{"formula": "gas-phase TiH2I2···BH3 adduct formed prior to ligand exchange to TiH3I and BH2I", "case": "spin singlet", "xc": "ωB97X-D3(BJ)", "d(Ti–I) for the bond broken by the reaction [Å]": 2.51, "Mayer bond order of the reaction's scissile Ti–I bond": 1.27, "d(B–H) for the bond broken by the reaction [Å]": 1.28, "Mayer bond order of the reaction's scissile B–H bond": 0.63, "titanium–hydrogen distance for the bond that the reaction forms [Å]": 1.88, "MBO of the Ti–H bond that forms in the reaction": 0.34}